HSE06-D3(BJ)//r²SCAN+rVV10 predicts that the reaction O-H* + Si(OMe)4 + NH3 → O-Si(OMe)3* + MeOH + NH3 (first ligand exchange) on α-cristobalite SiO2(101) with 4.9 single silanols per nm² (1.63 nm² cell) (remark: not checked against measurements) has a joint adsorption energy of both molecules before reaction, negative if bound of -1.78 eV, a reaction energy after byproduct desorption, relative to the separated reactants of -0.69 eV, a reaction energy from separated reactants to separated products at the most favorable site found of -0.98 eV, a reaction energy ΔEr before product desorption, referenced to the separated reactants of -1.78 eV and a joint desorption energy of the two gaseous products of 1.09 eV. LC-ωPBE-D3(BJ)/SMD//B3LYP-D4 gives the cleavage of the In–P bond by aqueous OH⁻ in the In(OH)2(H2O)-PH2 cluster model of InP (2 further explicit H2O molecules, [etchant] 1 M, other than the lowest path found, hydrolysis pathway) (remark: this method missed its lab check; the vibrations don't confirm a saddle; the metal has fewer neighbors than in many solids, so may react far more easily than its film; the metal may hold too few waters; ωB97M-V's barriers on metals are below measured ones) a maximum Gibbs energy rise from the reactants or any minimum to a later transition state at 25 °C of 103.4 kJ/mol.